crystal & symmetry & system & theory & result \\
\hline
AlScZnTe$_4$ & No. 82 & - & HSE06 & calculated minimum direct band gap 2.629 eV \\
Mg3In2Ge3 & Immm & - & r2SCAN & V/N 21 A^3/atom \\
Hg$_2$Cd$_2$STe$_3$ & No. 156 & +0.5% biaxial strain parallel to (0001) & r2SCAN+D4+SOC & strain-induced change in total energy 0.380 meV/atom; average in-plane stress (tensile positive) 0.373 GPa \\
U2NBiSe2 & P-4m2 & - & r2SCAN & magnetic moment per atom 0.9 μB/atom \\
FeCo$_2$B$_2$ & No. 127 & lattice parameters set to W$_2$FeB$_2$ values & PBEsol+DMFT & maximum PM-phase persistent d-shell moment 2.248 μ_B; maximum instantaneous local moment of a d shell 2.578 μ_B \\
C$_3$H$_7$PO$_2$ & No. 2 & under 4 GPa pressure & AK13 & hole effective mass (harmonic mean over directions) 2.971 m0 \\
NaScS2 & R-3m & -1.5% uniaxial strain along [11-20] & PBEsol & calculated electronic band gap 1.4 eV \\
TiCo2CuAlGa & Pmm2 & Pmm2 order with 0% unlike pairs & r2SCAN & spectral reflectance at 589 nm 50.82 %; refractive index at 589 nm 4.086; 589 nm extinction coefficient 2.713; refractive index at 193 nm 1.590; 193 nm extinction coefficient 2.353 \\